First-principles data

| Compound | Symmetry | Functional | Result |
|---|---|---|---|
| rhombohedral MnTi(BO3)2 | R-3, no. 148 | DFT-HSE06 | magnitude of the largest Mn magnetic moment within atomic spheres 4.33 Bohr magnetons |
| orthorhombic MgPt2Ge | Cmcm, no. 63 | DFT-r2SCAN | reflectivity (450 nm) 51 %; reflectivity (550 nm) 52 %; reflectivity (633 nm) 56 %; reflectivity (650 nm) 57 % |
| Cs4PbCd3Cl12 | Im-3m | r²SCAN+rVV10 | VB1–VB2 splitting 0.93 eV |
| Ag3MoBr6Cl2 | C2/m | r²SCAN+U+rVV10 | average Bader volume of Ag 18.0 Å3; average Bader volume of Mo 14.9 Å3; average Bader volume of Br 31.5 Å3; average Bader volume of Cl 27.0 Å3 |
| orthorhombic AgP3O9 | C2221, no. 20 | DFT-r2SCAN | largest on-site spin moment (sphere-integrated) 0.72 Bohr magnetons; total energy of the lowest non-AM ordering minus that of the lowest AM ordering -77 meV per magnetic atom |
| orthorhombic LaPdGa | Pnma, no. 62 | DFT-r2SCAN | reflectivity (450 nm) 48 %; reflectivity (550 nm) 51 %; reflectivity (633 nm) 53 %; reflectivity (650 nm) 54 % |
| rhombohedral Ca4Au3Sn | R-3m, no. 166 | DFT-r2SCAN | reflectivity (450 nm) 42 %; reflectivity (550 nm) 68 %; reflectivity (633 nm) 74 %; reflectivity (650 nm) 75 % |
| orthorhombic Ba7Mn8V2O10F23 | Cmmm, no. 65 | r²SCAN+U | 5d-projected local density of states at the Fermi level per eV per barium atom 0.003; 3d-projected local density of states at the Fermi level per eV per manganese atom 0.22; 3d-projected local density of states at the Fermi level per eV per vanadium atom 0.11; 2p-projected local density of states at the Fermi level per eV per oxygen atom 0.097; 2p-projected local density of states at the Fermi level per eV per fluorine atom 0.015 |